First-principles data

When a Ca atom occupying a Cd lattice site in CdP2Sn chalcopyrite (1 out of 8) is calculated with HSE06 (remark: doubtful: it includes the strain energy of another functional's geometry), the energy of substitution is -1.1 eV.

We ran MS-B86bl on a freestanding sheet of triclinic PdS6Ti2 in No. 2 (1 layer thick) (remark: doubtful: it includes the strain energy of another functional's geometry) and found that its ΔE_f is -0.8 eV/atom.

When the (110) facet of cubic Cu2GaMn in No. 225 (8.3 Å slab) is calculated with PBEsol, the workfunction is 4.6 eV.

When the (11-20) facet of trigonal BiGeNaTe3 in No. 156 (4.3 Å slab) is calculated with HSE06, the calculated minimum vertical band gap is 1.971 eV.

When Cr substituting for Fe in FeCo3Ni in R3m (1 in 7) is calculated with r2SCAN (remark: doubtful), the energy of substitution is 0.7 eV.

When monoclinic Ag2HgOSeSiTe2 in No. 8 is calculated with HSE06, the V/N is 27 A^3/atom.

We ran r2SCAN on tetragonal CaLa2Mg5 in No. 139 and found that its D(E) averaged from about 0.2 eV below to about 0.2 eV above E_F is 0.744 states/eV per atom.

When a neutral Y-on-In antisite (site 2 of 2) in CsYIn2Br6 in R3 (30-atom cell, from the pure elements) is calculated with HSE06 (remark: doubtful: it includes the strain energy of another functional's geometry), the E_f is 0.0 eV.

When a (010) film of Y3FeAg (about 8 Å thick (on the ordered crystal's own axes), with Au for the outermost Ag) is calculated with HSE06, the D(E) averaged from about 0.2 eV below to about 0.2 eV above E_F is 0.652 states/eV per atom, the spin polarization around the Fermi energy is -5.14 % and the max. atomic spin moment m_s is 2.448 μB.

When a Mn atom occupying a Ni lattice site in orthorhombic Al5LaNi2 in No. 71 (1 out of 8) is calculated with LDA (remark: doubtful: it includes the strain energy of another functional's geometry), the energy of substitution is 1.8 eV.

We ran LDA on the (11-20) facet of trigonal InSn2Te3 in No. 164 (6.6 Å slab) (remark: doubtful) and found that its D(E) averaged from about 0.2 eV below to about 0.2 eV above E_F is 0.327 states/eV per atom.

In the lab, bulk BNi2 (I4/mcm) shows a band gap of 0 eV (metallic, no gap). When the (110) facet of cubic BNi2 in No. 225 (8.5 Å slab) is calculated with r2SCAN, the calculated band gap is 0.0 eV.

We ran HSE06+D3(BJ) on a freestanding sheet of rhombohedral Bi2PoSe2 in No. 160 (1 layer thick) and found that its calculated minimum vertical band gap is 1.327 eV and its hole effective mass (harmonic mean over directions) is 0.416 m0.

We ran SCAN+rVV10 on an In atom occupying a Ga lattice site in tetragonal GaGeLaRh2 in No. 107 (1 out of 5) (remark: doubtful: it includes the strain energy of another functional's geometry) and found that its energy of substitution is 1.0 eV.

We ran r²SCAN+SOC on hexagonal AlAuC2V4 in No. 187 and found that its D(E) averaged from about 0.4 eV below to about 0.4 eV above E_F is 0.555 states/eV per atom.

When a Pd atom occupying a Co lattice site in orthorhombic CoInPt6 in No. 47 (1 out of 4) is calculated with PBEsol, the D(E) averaged from about 0.4 eV below to about 0.4 eV above E_F is 1.029 states/eV per atom, the spin polarization around the Fermi energy is -6.12 %, the net magnetic moment of the simulation cell (spin only) is 2.705 μB and the max. atomic spin moment m_s is 2.163 μB.